Computed values

formula, case, theory, remark, "binding energy of F relative to an interstitial F 3.3 Å into the amorphous Si₂N₂O, E_F at midgap of Si (positive = bound) [eV]", "F dissociation energy to an interstitial site 3.3 Å into a-Si₂N₂O, E_F at the Si CBM (positive if bound) [eV]"
V_N + F near the Si₂N₂O/Si(001) interface, "z = 0.2 Å into Si, with z = 0 at interface 1", DFT (r2SCAN), one site in one model; not checked against measurements, 1.86, 1.25